{"compound": "W2O5", "space_group": "C2/c", "system": "(331) surface", "method": "DFT (r2SCAN)", "work function Φ [eV]": 4.65}
{"compound": "Sc2ZrGe3", "space_group": "Pnma", "system": "(230) surface", "method": "DFT (r2SCAN)", "work function Φ [eV]": 4.17}
{"compound": "Ba2Pd3", "space_group": "Cmce", "system": "(021) surface", "method": "DFT (r2SCAN)", "work function Φ [eV]": 1.95}
{"compound": "LaRhGe₃(1 1 0) slab", "space_group": "Pm3̄n, No. 223", "method": "DFT (r2SCAN)", "work function Φ [eV]": 3.49}
{"compound": "Zr₂₁Si₆C₆N₂₂(0001) slab", "space_group": "P3̄m1, No. 164", "method": "DFT (r2SCAN)", "work function Φ [eV]": 5.58}
{"compound": "Co₅Ni₂Pt₅(0 1 0) slab", "space_group": "P2₁/m, No. 11", "method": "DFT (r2SCAN)", "work function Φ [eV]": 5.04}
{"compound": "BiPdO4", "space_group": "Cmmm", "system": "(201) surface", "method": "DFT (r2SCAN)", "work function Φ [eV]": 6.32}
{"compound": "Y₂Pb₃O₂(0 0 1) slab", "space_group": "I4/mmm, No. 139", "method": "DFT (r2SCAN)", "work function Φ [eV]": 4.08}
{"compound": "HoErOs₂B₄(1 0 1̄) slab", "space_group": "P2₁/m, No. 11", "method": "r2SCAN+rVV10", "work function Φ [eV]": 2.71}
{"compound": "Pd₁₆B₃(1 1 1) slab", "space_group": "C2/c, No. 15", "method": "DFT (r2SCAN)", "work function Φ [eV]": 4.64}
{"compound": "Zr₂IrAu₂In(0 1 0) slab", "space_group": "Amm2, No. 38", "method": "DFT (LDA)", "work function Φ [eV]": 4.50}
{"compound": "NiCu₂AgAuAl₂(1 1 0) slab", "space_group": "P4/nmm, No. 129", "system": "non-spin-polarized", "method": "DFT (r2SCAN)", "work function Φ [eV]": 4.70}